Computed values

Formula & Space group & Theory & Spin-orbit split-off energy [eV] & Hole-band spin splitting [meV] & Energy separation of the spin-split conduction bands [meV] \\
\hline
NbFeRuAl & F-43m & r2SCAN + SOC & 0.035 & 0.00 & 0.00 \\
CsAg3HfS4 & P-43m & r2SCAN + SOC & 0.072 & 0.00 & 0.00 \\